Calculations on VZn3 (space group #221) with MACE-MPA-0 (machine-learned potential) yield a formation energy of -0.03 eV/atom. Calculations on PtIrAl2 (space group #119) with MS-PBEl yield a formation energy of -0.81 eV/atom. Calculations on CrSnO2 (space group #194) with DFT (PBEsol) yield a formation energy of -1.50 eV/atom. Calculations on CaMg2Al2Se6 (space group #1) with rSCAN (remark: doubtful: it includes the strain energy of another functional's geometry) yield a formation energy of -1.33 eV/atom. Calculations on Ca2Pt3Si (space group #166) with MACE-MPA-0 (machine-learned potential) yield a formation energy of -1.00 eV/atom. With PET-OMAD-S (machine-learned potential), we obtain for HgZn3Te2S2 (space group #8) a formation energy of -0.42 eV/atom. Calculations on TaTi2Mo3Al2 (space group #5) with hybrid DFT (HSE06) yield a formation energy of -0.25 eV/atom. Calculations on In5P2Sb3 (space group #119) with DFT (LDA) (remark: doubtful: it includes the strain energy of another functional's geometry) yield a formation energy of -0.10 eV/atom. With SOGGA11, we obtain for Hf2TiSe6 (space group #12) (remark: doubtful: it includes the strain energy of another functional's geometry) a formation energy of -1.29 eV/atom. With MACE-MPA-0 (machine-learned potential), we obtain for Cd2ZnSSe2 (space group Imm2) a formation energy of -0.66 eV/atom. Calculations on ZnCdSn3O8 (space group #8) with DFT (r2SCAN) yield a formation energy of -1.66 eV/atom. With DFT (LDA), we obtain for SrZn3Ga (space group #107) (remark: doubtful: it includes the strain energy of another functional's geometry) a formation energy of -0.29 eV/atom.